First-principles data

formula	space group	functional	result
BaPb2O3	R-3m	DFT (r2SCAN)	mean mass of the heavier carrier 0.44 mₑ
WOBr4	I4, #79	r2SCAN+rVV10	mean mass of the heavier carrier 2.95 mₑ
SrSnS3	Pnma, #62	r2SCAN+rVV10	mean mass of the heavier carrier 1.02 mₑ
LiAsTe2	Cc	DFT (r2SCAN)	mean mass of the heavier carrier 0.73 mₑ
BaGaSbO	Cmcm, #63	DFT (r2SCAN)	mean mass of the heavier carrier 0.58 mₑ
BaCdAs2O7	P-1, #2	DFT (r2SCAN)	mean mass of the heavier carrier 2.74 mₑ; ratio of the heavier carrier's mean mass to the lighter one's 6.52
KCaI3	Pnma, #62	r2SCAN+rVV10	mean mass of the heavier carrier 2.08 mₑ; ratio of the heavier carrier's mean mass to the lighter one's 1.20
GaSi2P	Pmm2	DFT (r2SCAN)	mean mass of the heavier carrier 0.39 mₑ
Y6NiI10	P-1, #2	r2SCAN+rVV10	mean mass of the heavier carrier 1.89 mₑ
Mg2CdAs2	P3m1, #156	r2SCAN+rVV10	mean mass of the heavier carrier 0.42 mₑ
orthorhombic Ca3AsN	-	DFT (r2SCAN)	mean mass of the heavier carrier 0.53 mₑ
BaPbSnO3	P2_1/m, #11	DFT (r2SCAN)	mean mass of the heavier carrier 0.41 mₑ
Sn3(BO3)2	R-3c, #167	r2SCAN+rVV10	mean mass of the heavier carrier 3.21 mₑ; ratio of the heavier carrier's mean mass to the lighter one's 1.72
CsIO3	I-43m, #217	r2SCAN+rVV10	mean mass of the heavier carrier 0.62 mₑ; ratio of the heavier carrier's mean mass to the lighter one's 1.02
BaPb2S3	Immm, #71	r2SCAN+rVV10	mean mass of the heavier carrier 0.40 mₑ
cubic AgNbO3	-	DFT (r2SCAN)	mean mass of the heavier carrier 1.85 mₑ